DFT results

O$_{3}$ on the (111) face of iridium precovered by N,N′-dimethylacetamidinate at 2.5 per nm², 1.61 nm² cell, Me-amd: N,N'-dimethylacetamidinate by rev-vdW-DF2 (remark: includes a transfer of charge that depends on the cell, and is probably overstated; an adsorbed state may be short-lived; only a state on top of the layer, and a chemisorbed one may have been missed; it may split as it lands) → q$_{Bader}$(ads) -0.63 e, work function shift upon adsorption 1.14 eV, largest harmonic frequency of the adsorbed species 996 cm^-1
N(ads) on Mo(110) with an existing CH$_{2}$CHCHCH$_{2}$ coverage of 1.8 nm⁻², slab area 1.12 × 10⁻¹⁴ cm² per cell by rev-vdW-DF2 (remark: the layer has a lower arrangement that the search missed) → q$_{Bader}$(ads) -1.24 e, work function shift upon adsorption 0.05 eV, largest harmonic frequency of the adsorbed species 547 cm^-1